crystal & space group & system & theory & remark & result \\
\hline
RhBiTe & P2$_{1}$3 & - & r2SCANh & - & net spin moment 0.00 μ_B/atom \\
GdIBr2 & C2/m & - & rev-vdW-DF2 & - & ρ 4.82 g/cm³; energy relative to competing phases 20 meV atom⁻¹ \\
Y$_{2}$SiS & Cmcm & - & r2SCAN & - & modulus of elasticity in shear 60 GPa; elastic modulus (E) 149 GPa \\
CuHgInTe3 & Cm & - & r2SCAN & - & net spin moment 0.00 μ_B/atom \\
K2Hf(BO3)2 & R-3m & (0001) surface & r2SCAN & - & E$_{surf}$ 0.24 J m-2 \\
TiHf$_{3}$O$_{8}$ & I$\bar{4}$2m & - & HSE06 & - & theoretical band gap 5.24 eV \\
NiScSi & Pnma & (101) facet & r2SCAN & on (101), S next to Ni and Sc, H to Ni & adsorption energy ΔE$_{ads}$ of H$_{2}$S dissociated into neighboring fragments, calculated with r2SCAN -1.95 eV \\
MgSiAsP & I212121 & - & r2SCAN & - & ρ 2.98 g/cm³; energy relative to competing phases 5 meV atom⁻¹ \\
Gd2Al3 & R-3m & - & r2SCAN & - & net spin moment 0.00 μ_B/atom \\
TlSbO3 & R-3 & - & HSE06 & - & theoretical band gap 3.53 eV \\
NaScP2S6 & P-31c & - & r2SCAN, without spin-orbit coupling, over all directions & - & m$_{e}$* 3.16 m0 \\
InHf$_{2}$C MAX phase & - & (0001) facet & the study of a molecule's splitting in DFT (r2SCAN, on a path from the gas that only a learned potential relaxed) & on the Hf side of (0001) & dissociative adsorption barrier of gas-phase H$_{2}$O (r2SCAN) 0.00 eV \\
Pb$_{4}$Th$_{5}$ & P6$_{3}$/mcm & (30$\bar{3}$4) facet & r2SCAN & - & work function 3.54 eV \\
Cd$_{5}$HgO$_{6}$ & C2/m & - & r2SCANh & - & net spin moment 0.00 μ_B/atom \\
WMnLuKO$_{6}$ & P2$_{1}$ & - & r2SCAN+U & - & heat of formation -2.66 eV per atom \\
Heusler Au2ZrIn & Fm-3m & - & r2SCAN & - & ρ 12.85 g/cm³; energy relative to competing phases 26 meV atom⁻¹; cohesive energy 4.24 eV per atom; DOS at the Fermi level 0.31 per eV per atom \\
SnHgAg$_{2}$Te$_{2}$Se$_{2}$ & C2 & - & r2SCAN+rVV10 & - & ρ 6.47 g/cm³; energy relative to competing phases 41 meV atom⁻¹; cohesive energy 2.82 eV per atom \\
Ti$_{2}$ZrHfAs$_{2}$ & I4mm & - & r2SCAN & - & ρ 8.16 g/cm³; energy relative to competing phases 4 meV atom⁻¹; cohesive energy 5.57 eV per atom; DOS at the Fermi level 0.45 per eV per atom \\
SrAl2O4 & P21 & (001) surface & band alignment in G0W0 (on r2SCAN's bands) & from the mean of two faces 1.4 eV apart; about 0.6 eV more on a face of like energy & G₀W₀ ionisation potential (IP) 8.49 eV; EA (G0W0, most stable surface) 1.08 eV \\
BeMgSe$_{2}$ & I$\bar{4}$2d & - & r2SCAN+rVV10 & - & modulus of elasticity in shear 30 GPa; elastic modulus (E) 77 GPa \\
YCa$_{3}$Te$_{4}$ & Cmmm & (001) facet, sites: 1 & RPA, on RPBE's structures & - & ΔE_H* (RPA) -1.36 eV \\
Sc3Ge & P42/n & - & r2SCAN & - & theoretical band gap 0.00 eV \\
Ag$_{24}$P$_{7}$NSe$_{32}$ & Cm & - & r2SCANh & - & mean atomic volume 24.1 Å3/atom \\
Ni$_{10}$SrP$_{6}$ & Pnma & (210) facet & r2SCAN & - & r²SCAN adsorption energy of H -0.688 eV \\
V$_{2}$GaAgO$_{7}$ & P$\bar{1}$ & - & r2SCAN+U & - & net spin moment 0.00 μ_B/atom \\
Hf$_{3}$MgN$_{4}$ & R$\bar{3}$m & - & r2SCAN & - & ρ 11.25 g/cm³; energy relative to competing phases 53 meV atom⁻¹; cohesive energy 6.82 eV per atom; DOS at the Fermi level 0.20 per eV per atom \\
BiZnSb & C2/m & - & r2SCAN+rVV10 & - & net spin moment 0.00 μ_B/atom \\
Pt3Si4 & C2/m & neutral Pt vacancy, Pt-rich & r2SCAN & - & energy of formation 1.77 eV \\
Zn$_{16}$Ag$_{8}$B$_{8}$O$_{31}$Te & Cm & - & r2SCANh & - & heat of formation -1.57 eV per atom \\
Cs$_{2}$SnN$_{6}$H$_{12}$ & P$\bar{3}$ & - & r2SCAN+rVV10 & - & mean atomic volume 10.8 Å3/atom \\
Ga$_{4}$Sb$_{3}$As & I$\bar{4}$2m & - & r2SCAN+rVV10 & - & net spin moment 0.00 μ_B/atom \\
Zr$_{8}$C$_{5}$ & R$\bar{3}$m & (0001) facet & the study of adsorption in HSE06 (starting from r2SCAN's structures) & - & HSE06 adsorption energy of CO -3.647 eV \\